First-principles data

AgCuAl2Te4 (P-4m2) by HSE06+D3 => net spin moment 0.0 μ_B/atom
tetragonal lithium hydroxide (P4$_{2}$, no. 77) by DFT-r2SCAN => net spin moment 0.0 μ_B/atom
cubic Zn$_{26}$CdS$_{27}$ (F-43m, no. 216) by DFT-r2SCAN => net spin moment 0.0 μ_B/atom
orthorhombic IrMgGe (Pnma, no. 62) by DFT-PBEsol => net spin moment 0.0 μ_B/atom
tetragonal Ag$_{3}$Cs$_{3}$I$_{2}$Br$_{4}$ (I-4m2, no. 119) by r2SCAN+rVV10 => net spin moment 0.0 μ_B/atom
K2ThH6 (P-62m) by DFT-r2SCAN => net spin moment 0.0 μ_B/atom
LaNBr (C2/m) by r2SCAN+D4 => net spin moment 0.0 μ_B/atom
cubic Be$_{4}$B$_{6}$O$_{12}$Te (I-43m, no. 217) by DFT-r2SCAN => net spin moment 0.0 μ_B/atom
tetragonal IrBaP (P4/nmm, no. 129) by DFT-r2SCAN => net spin moment 0.0 μ_B/atom
β-Li2TiO3 (C2/c) by DFT-r2SCAN => net spin moment 0.0 μ_B/atom
orthorhombic IrLaGe$_{2}$ (Immm, no. 71) by DFT-PBEsol => net spin moment 0.0 μ_B/atom
orthorhombic AlScBeO$_{4}$ (Pnma, no. 62) by DFT-r2SCAN => net spin moment 0.0 μ_B/atom
grossular (Al$_{2}$Ca$_{3}$Si$_{3}$O$_{12}$) by r2SCAN+rVV10 => net spin moment 0.0 μ_B/atom
Ca2AgSi2 (Cmcm) by DFT-r2SCAN => net spin moment 0.0 μ_B/atom
orthorhombic aluminium oxybromide (Pca2$_{1}$, no. 29) by r2SCAN+rVV10 => net spin moment 0.0 μ_B/atom
rhombohedral InBaSiH (R3m, no. 160) by r2SCAN+rVV10 => net spin moment 0.0 μ_B/atom
hexagonal thorium(IV) sulfide (P6$_{3}$mc, no. 186) by r2SCAN+D4 => net spin moment 0.0 μ_B/atom
Cu7Sn2S8 (Pm) by DFT-r2SCAN => net spin moment 0.0 μ_B/atom
tetragonal Rh$_{2}$NpSi$_{2}$ (I4/mmm, no. 139) by DFT-r2SCAN => net spin moment 0.0 μ_B/atom
BaSrP2O7 (P2_1) by r2SCAN+rVV10 => net spin moment 0.0 μ_B/atom
MnP-type rhodium monoarsenide by DFT-r2SCAN => net spin moment 0.0 μ_B/atom
rhombohedral Cs$_{3}$Br$_{2}$ (R-3m, no. 166) by vdW-DF3-opt2 => net spin moment 0.0 μ_B/atom
orthorhombic SnTi$_{3}$LaSb$_{3}$ (Fmm2, no. 42) by DFT-r2SCAN => net spin moment 0.0 μ_B/atom
PrRh3Ge7 (R-3c) by DFT-r2SCAN (remark: 4f moments left out) => net spin moment 0.0 μ_B/atom
rhombohedral SnHgF$_{6}$ (R-3, no. 148) by rev-vdW-DF2 => net spin moment 0.0 μ_B/atom
orthorhombic BeCuTlSe$_{2}$ (Pmc2$_{1}$, no. 26) by r2SCAN+rVV10 => net spin moment 0.0 μ_B/atom
tetragonal Ni$_{2}$LaP$_{2}$ (I4/mmm, no. 139) by DFT-PBE => net spin moment 0.0 μ_B/atom
RbPd2P2 (I4/mmm) by DFT-r2SCAN => net spin moment 0.0 μ_B/atom
rhombohedral cupric sulfide (R-3m, no. 166) by DFT-r2SCAN => net spin moment 0.0 μ_B/atom
orthorhombic Li$_{5}$SiN$_{3}$ (C222$_{1}$, no. 20) by DFT-r2SCAN => net spin moment 0.0 μ_B/atom
NaNdTi2O6 (Pmn21) by DFT-r2SCAN (remark: 4f moments left out) => net spin moment 0.0 μ_B/atom
orthorhombic ZrCdKF$_{7}$ (Cmcm, no. 63) by DFT-r2SCAN => net spin moment 0.0 μ_B/atom